DFT results

Formula  Symmetry  Case  Theory  Remark  Result
the reaction Al(CH3)2* + MoCl5* → Al(CH3)2Cl* + MoCl4* on Mo(111)  -  -  r²SCAN+rVV10//rev-vdW-DF2  this method puts whole depositions too far uphill  reaction energy (each species adsorbed separately) -0.58 eV
rutile polymorph of TiO2  -  (111)-oriented film under -1% epitaxial strain, C2/m symmetry, axes of the ideal rutile cell, a ≤ b  LDA  not checked against measurements  lattice constant a 4.518 Å; lattice constant b 4.518 Å; lattice constant c 2.923 Å; volume per formula unit 29.84 Å³; largest deviation of a cell angle from 90° 0.7 degrees
rearranged form of bare β-Si3N4(0001), after replacing 2 N by 3 O at 2.0 places per nm²  -  1.50 nm² slab cell  r²SCAN+rVV10  a rebuilt layer, which a real surface needn't reach  shift of the vacuum level from the unmodified surface (against the potential deep in the slab) 0.31 eV
AuAl  P21/m  0.2 at.% excess Al, cell with β = 92°  RPBE + dilute-defect thermodynamics  the same calculation in r2SCAN missed its lab check on diffusion in compounds  effective activation energy at 300 °C of diffusion by the Al vacancy, formation plus migration (along b) 1.63 eV; effective activation energy at 300 °C of diffusion by the Au interstitial, formation plus migration (along b) 2.38 eV
c-Si  -  (Zn_Si–F_i) defect complex, charge +1, spin 1, about Cs symmetry, nucleus: Zn with 1 F at 2.09 Å and 3 Si at 2.42 to 2.44 Å, part of the defect, 2.44 Å from the atom with the most spin  r²SCAN on HSE06 geometries  the ground state is unsure; not fully relaxed; sensitive to the k-mesh  quadrupole coupling eQVzz/h of ⁶⁷Zn 31.1 MHz; net spin on the atom (in its Voronoi cell) 0.194 electrons
gaseous Cu(C2H4)  -  name: (ethylene)copper  ωB97X-D3(BJ)  -  Hirshfeld charge on the Cu atom -0.05 e; Hirshfeld charge on the ethylene ligand 0.05 e; Hirshfeld spin population on the Cu atom 0.89; Hirshfeld spin population on the ethylene ligand 0.11
clean Cu(100)  -  ordered monolayer of the phosphonic acid C10H6F17O3P (R-PO(OH)2 → RPO3H* + ½ H2, R = 1H,1H,2H,2H-perfluorodecyl), 1-molecule cell, 3.16 molecules/nm²  rev-vdW-DF2  this kind of calculation missed its lab check  monolayer thickness (from the uncoated surface's top atom to the molecules', not counting H) 13.6 Å
aqueous conversion of [CoF3(OH)(H2O)2]⁻ (octahedral, singlet) to [CoF3(OH)(H2O)]⁻ (trigonal bipyramidal, quintet)  -  water in the balanced reaction taken as liquid  ωB97M-V/SMD//B3LYP-D4 with 12 explicit outer waters and a learned potential's vibrations  not checked against measurements; unsure by about 10 kJ/mol; a species may have a lower form; a structure keeps a stray imaginary mode  standard Gibbs energy change at 25 °C 14.0 kJ/mol
polar orthorhombic (Pca21) ZrO2 with Si on 6.25% of the cation sites  -  (111) film at 0% biaxial strain, one quasi-random Zr30Si2O64 cell, lowest unconstrained path found for polarization reversal in 32 formula units  PBEsol  not checked against measurements; the path passes a structure below both polar states  switching barrier 7.5 meV per formula unit
gas-phase dissociative electron attachment e⁻ + Te(OH)(OiPr) → Te(OH)⁻ + OiPr  -  -  CCSD(T)//ωB97X-D3(BJ)  not checked against measurements  thermochemical threshold energy at 0 K 0.75 eV
CHCCHCCH* → CHCCH* + CHC* on Al-terminated RuAl(100)  -  -  r²SCAN+rVV10//rev-vdW-DF2  the same calculation in rev-vdW-DF2 missed its lab check; no saddle was found on the path  energy of the proposed path's top above the adsorbed reactant 1.66 eV
fourth transition state in the aqueous cleavage of the Si-N bond of Si(NH2)(OH)2-N(SiH3)2 (a cluster model of silicon nitride) by acid hydrolysis with H3O⁺  -  3 further explicit waters, etchant at 1 mol/L, associative path; at this point: Si-N breaks  B3LYP-D4/C-PCM  -  Si-N distance (bond to the leaving group) 2.387 Å; magnitude of the imaginary frequency 184 cm-1